DFT results

Calculations on the (101) surface of Zr4CoAg in P4/mcc (4.1 Å film) with HISS yield a workfunction of 3.43 eV. Calculations on the neutral Na vacancy in Na6OTe2 in #164 (27-atom cell, from the pure elements) with GGA-PBEsol yield an energy of formation of 2.28 eV. Calculations on Sr4Se3Te in #139 with HSE yield a formation energy from the elements of -2.16 eV per atom. With r²SCAN, we obtain for Ag6Al (0001) in #148 (11.6 Å film) an average nearest-neighbor distance of 2.822 Å, a film thickness measured between the outermost atomic centers of 9.464 Å and a min. internuclear distance of 2.807 Å. With HSE12, we obtain for Sn replacing Al (site 4 of 4) in CaMg3Al8 in #156 (1 in 24) a D(E) averaged from about 0.4 eV below to about 0.4 eV above EF of 0.354 states/eV per atom. With LDA, we obtain for Sc2Mo2BC2 in #1 (remark: doubtful: it includes the strain energy of another functional's geometry) an energy relative to the composition-weighted average of Sc2Mo2C3 and Sc2Mo2B3 in their C2/m forms of 21.01 meV per atom. Calculations on Lu2MoWN6 in #146 with LDA (remark: doubtful) yield a hole effective mass (harmonic mean over directions) of 0.928 m_0. Calculations on Ti2ZrCoRh2 in #107 with MACE-MPA-0 (machine-learned potential) yield a Hill-averaged shear modulus GH of 36.17 GPa, a Young's modulus (Voigt–Reuss–Hill average) of 101.0 GPa, a Γ-point frequency of the computational cell's topmost phonon branch of 273.1 cm⁻¹, an energy relative to the composition-weighted average of Ti2ZrCo3 and Ti2ZrRh3 in their P4/mmm forms of -2.511 meV per atom, a Voigt-Reuss-Hill Poisson ratio ν_VRH of 0.396 and an aggregate compressional wave velocity VP of 5.103 km/s. With r²SCAN, we obtain for a neutral Y vacancy in MgYPt2 in Fm-3m (32-atom cell) a D(E) averaged from about 0.4 eV below to about 0.4 eV above EF of 0.376 states/eV per atom. Calculations on Hf2Sn2S7Se in P3m1 with r2SCAN+D3(BJ) yield a unit-cell parameter a of 3.660 Å and a lattice parameter c of 23.91 Å. With PET-OMat-S (machine-learned potential), we obtain for RbScTe2 (11-20) in #166 (10.6 Å film) a surface energy σ of 0.31 J m-2. With MACE-MPA-0 (machine-learned potential), we obtain for half-Heusler LuPtSb (110) (13.7 Å film) a surface energy σ of 1.08 J m-2.